Calculated properties

At the r2SCAN ΔSCF level, a Zn atom (neighbours O at 1.91, 2.18, 2.34 and 2.38 Å; H at 1.72 Å; nearest metal Ga at 2.97 Å; 1.72 Å from the defect) at an O vacancy holding one H (charge -1; as H on metal; the missing O was bonded to 1 In, 1 Ga and 1 Zn; nearest metals Zn at 2.2 Å, Ga at 2.2 Å, In at 2.5 Å, Ga at 2.8 Å and Zn at 3.1 Å) in amorphous In-Ga-Zn oxide (In:Ga:Zn = 1:4:1) (remark: not checked against measurements; a learned potential made the glass; it may ionize in a larger cell; metals trap two of the electrons, and in HSE06 such forms are almost never as stable as charge +1; without the cell's charged background, about 0.2 eV higher per unit of positive charge) shows a Zn 2p XPS binding energy shift vs. the mean over Zn atoms in the defect-free film of 0.51 eV.